Computed values

CuAs in P6_3/mmc by r2SCAN → elastic stiffness C11 158 GPa, elastic stiffness C12 108 GPa, elastic stiffness C13 75.0 GPa, elastic stiffness C33 191 GPa, elastic stiffness C44 24.5 GPa
BaAuScS3 in P21/m by r2SCAN → elastic stiffness C11 71.8 GPa, elastic stiffness C12 35.8 GPa, elastic stiffness C13 49.1 GPa, elastic stiffness C22 115 GPa, elastic stiffness C23 38.3 GPa, elastic stiffness C33 94.9 GPa
Y3Si4 in Cmcm by r2SCAN → elastic stiffness C44 47.4 GPa, elastic stiffness C55 74.6 GPa, elastic stiffness C66 66.8 GPa
Ba2ScBi2 in Ibam by r2SCAN+rVV10 → elastic stiffness C11 41.3 GPa, elastic stiffness C12 25.0 GPa, elastic stiffness C13 23.0 GPa, elastic stiffness C22 53.6 GPa, elastic stiffness C23 15.8 GPa, elastic stiffness C33 68.8 GPa
ordered RuGa0.2Al0.8 in P4/mmm by r2SCAN → elastic stiffness C11 345 GPa, elastic stiffness C12 162 GPa, elastic stiffness C13 163 GPa, elastic stiffness C33 345 GPa, elastic stiffness C44 135 GPa, elastic stiffness C66 134 GPa
TiFe2Ni9 in P4/mmm by r2SCAN → elastic stiffness C11 302 GPa, elastic stiffness C12 167 GPa, elastic stiffness C13 168 GPa, elastic stiffness C33 299 GPa, elastic stiffness C44 142 GPa, elastic stiffness C66 140 GPa
K3Al2(PO4)3 in Pna2_1 by r2SCAN → elastic stiffness C11 46.0 GPa, elastic stiffness C12 22.3 GPa, elastic stiffness C13 19.6 GPa, elastic stiffness C22 92.8 GPa, elastic stiffness C23 20.9 GPa, elastic stiffness C33 57.3 GPa
Nb5Mo3 in P4/mmm by r2SCAN → elastic stiffness C11 368 GPa, elastic stiffness C12 126 GPa, elastic stiffness C13 137 GPa, elastic stiffness C33 342 GPa, elastic stiffness C44 39.1 GPa, elastic stiffness C66 40.0 GPa
SrCa2MoO6 in P2_1/c by r2SCAN → elastic stiffness C44 52.9 GPa, elastic stiffness C55 66.3 GPa, elastic stiffness C66 53.2 GPa, elastic stiffness C15 -4.1 GPa, elastic stiffness C25 -11.8 GPa, elastic stiffness C35 19.3 GPa
MgIn6Sn in P4/mmm by r2SCAN → elastic stiffness C11 47.9 GPa, elastic stiffness C12 41.1 GPa, elastic stiffness C13 45.2 GPa, elastic stiffness C33 43.7 GPa, elastic stiffness C44 5.8 GPa, elastic stiffness C66 11.4 GPa
Ag2Cr2SbS6 in C2/m by r2SCAN → elastic stiffness C44 0.6 GPa, elastic stiffness C55 1.6 GPa, elastic stiffness C66 38.6 GPa, elastic stiffness C15 0.8 GPa, elastic stiffness C25 2.9 GPa, elastic stiffness C35 6.0 GPa
C4H7Al3FN2O12P3 in P-1 by r2SCAN+rVV10 → elastic stiffness C24 -0.1 GPa, elastic stiffness C25 10.6 GPa, elastic stiffness C26 -9.7 GPa, elastic stiffness C34 5.7 GPa, elastic stiffness C35 9.1 GPa, elastic stiffness C36 -6.0 GPa